According to Meep, on r2SCAN+rVV10, In2Ir2Sr (I4/mmm) has a 193 nm extinction ratio as a wire-grid polarizer of 18.9 dB and a wire-grid polarizer transmittance at 193 nm of 27 %.

At the r2SCAN+U level, Cu5Na2Si4O14 (P-1) shows an IR intensity of the strongest mode of 2296 km/mol per formula unit, a volume-normalized sum of all IR mode intensities of 52.20 km/mol per Å³, a ratio of strongest-line to total infrared intensity (I_max/I_tot) of 15 % and a highest Γ-point phonon frequency without LO–TO splitting of 1030 cm-1.

At the r2SCAN+rVV10 level, the (11-2) face of NdS2 (P2_1/c) (remark: may be polar) shows a specific surface energy of 0.88 J m⁻².

According to HSE06 hybrid DFT, GaZn2CuS4 (I-4) has a calculated E_g^dir of 2.46 eV and a volumetric mass density of 4.19 g/cm^3.

At the HSE06 hybrid DFT level, Sc3MoN4 (I-43m) shows a formation energy of -1.70 eV per atom.

According to derived from first-order quasi-harmonic phonons in HSE06 (with r2SCAN's k-mesh correction), MgHgTe2 (I-42d) has a thermoelastic relaxation strength at 300 K (HSE06) of 4.09 parts per thousand.

According to r2SCAN+rVV10, GaAuMg (P-62m) has a formation energy of -0.43 eV per atom.

According to Meep, on r2SCAN, 1T-TiS2 has a 248 nm extinction ratio as a wire-grid polarizer of 32.4 dB and a wire-grid polarizer transmittance at 248 nm of 46 %.

According to derived from AMSET without the carriers' screening of phonons (r2SCAN's bands fitted to HSE06's, with spin-orbit coupling), and from the phonons' Boltzmann equation (r2SCAN+rVV10), Sc2SeS2 (Fddd) (temperature: 600, bands: hse06, carriers: electrons, doping: 19) has an n-type zT_max at 600 K with κ_lat extrapolated from 300 K of 0.204.

At the DFT (PBEsol) level, CoY2Si2 (C2/m) shows a modulus of rigidity of 67 GPa and an elastic modulus of 166 GPa.

According to r2SCAN meta-GGA, WC-type VN has a minimum over directions of the phonon-limited resistivity ρ at 300 K (r2SCAN, with SOC correction if any) of 19.20 μΩ cm.

According to r2SCAN+U, MnPbLi4O6 (C2/c) has a formation energy of -1.90 eV per atom.

According to G0W0@HSE06 with spin-orbit coupling, ZrAsTe (Immm) has a signed inversion gap at the G0W0 level (negative when bands are inverted) of -1.82 eV and a G0W0 class margin of 1.81 eV.

According to the bands' velocities (r2SCAN, with PBEsol's spin-orbit correction), Ir7Y4Ge6 (Im-3m) has a r2SCAN plasma frequency of 2.42 eV.

According to r2SCAN+DMFT at 600 K, paramagnetic, with an assumed rate for phonons, Re6La4O19 (I23) (remark: with mostly assumed scattering) has a DMFT resistivity at 600 K of 519 μΩ cm and a thermoelectric power calculated within DMFT at 600 K of 2.7 uV/K.

At the r2SCAN meta-GGA level, ZrCu4Ag (F-43m) shows a mean atomic volume of 13.9 Å^3/atom.